First-principles data

Compound & Case & Method & Remark & Isotropic ⁷³Ge hyperfine constant [MHz] & ⁷³Ge anisotropic hf coupling A$_{aniso}$ (A∥ = A$_{iso}$ + 2A_aniso) [MHz] \\
\hline
germanium (Ge) & substitutional Bi dopant paired with a substitutional C dopant, at the measured lattice, charge 0, spin 1/2, about C3v symmetry, nucleus: Ge with 4 Ge at 2.43 to 2.45 Å, 6.61 Å from the atom with the most spin, mean of 3 alike & HSE06 & the isotropic part lacks core polarization & -6.39 & -0.63 \\